Boltzmann equation in r2SCAN gives Mg$_{2}$IrTcO$_{6}$ (P2$_{1}$/c, No. 14) (temperature: 300) (remark: without scattering by electrons or spins; metallic, and in good metals electrons carry most of the heat; the lattice part leaves out scattering by electrons, so may be too high) a mean lattice thermal conductivity at 300 K by the Boltzmann equation in r2SCAN of 3.87 W/(m K), a lattice thermal conductivity in its worst direction at 300 K by the Boltzmann equation in r2SCAN of 2.99 W/(m K) and a ratio of the best direction's lattice thermal conductivity to the worst's at 300 K by the Boltzmann equation in r2SCAN of 1.49.
r2SCAN+rVV10 predicts that BaCaCd2Sn2P4 (R3m) (temperature: 300) has a lattice thermal conductivity along c at 300 K by the Boltzmann equation in r2SCAN of 1.74 W/(m K).
r2SCAN meta-GGA predicts that MnAlSi (P4/nmm) has a formation energy of -0.32 eV per atom.
r2SCAN+U predicts that delafossite AgCoO$_{2}$ (R$\bar{3}$m, No. 166) has a shear modulus of 60 GPa and a Young's modulus of 162 GPa.
r2SCAN meta-GGA gives Hf3MoC4 (Cmmm) a density of 11.91 g/cm³, an energy above competing phases of 75 meV/atom, a cohesive energy of 7.68 eV/atom and a states at Fermi level of 0.37 per eV per atom.
AMSET without the carriers' screening of phonons (r2SCAN's bands fitted to HSE06's, with spin-orbit coupling) gives PbGeS2 (P21/c) (temperature: 600, bands: hse06, carriers: electrons, doping: 19) a mobility of electrons at 600 K by AMSET of 20 cm²/(V s), a mobility of electrons at 600 K by AMSET along the second-best axis of 19 cm²/(V s), a share of polar phonons in the pure crystal's scattering of electrons at 600 K of 97 %, a rate at which polar phonons scatter electrons in the pure crystal at 600 K of 171.9 per ps, a mobility with 10¹⁹ electrons per cm³ at 600 K by AMSET of 19 cm²/(V s) and a conductivity with 10¹⁹ electrons per cm³ at 600 K by AMSET of 30 S/cm.
r2SCAN meta-GGA predicts that BaC$_{2}$ (Cmce, No. 64) (remark: with a line 84% as strong at 174 cm⁻¹) has a strongest Raman line above 50 cm⁻¹ of 1890 cm⁻¹.
r2SCAN meta-GGA gives In$_{3}$Se$_{2}$ (R$\bar{3}$m, No. 166) a phonon-limited resistivity at 300 K along the best direction in r2SCAN, with any correction for spin-orbit coupling of 41.48 μΩ cm.
HSE06 hybrid DFT gives HgGa$_{2}$GeP$_{4}$ (Pmn2$_{1}$, No. 31) a theoretical least direct gap of 1.81 eV, a theoretical band gap with spin-orbit coupling of 1.77 eV, a density of 5.23 g/cm³ and an energy above competing phases of 11 meV/atom.
r2SCAN+rVV10 predicts that K2MnV2O7 (P-421m) has a shear modulus of 17 GPa and a Young's modulus of 46 GPa.
HSE06+D3 gives SnGe$_{2}$N$_{4}$ (R$\bar{3}$m, No. 166) a theoretical band gap of 3.06 eV.
r2SCAN+U predicts that CrF$_{2}$ (P4$_{2}$/mnm, No. 136) has a shear modulus of 14 GPa and a Young's modulus of 38 GPa.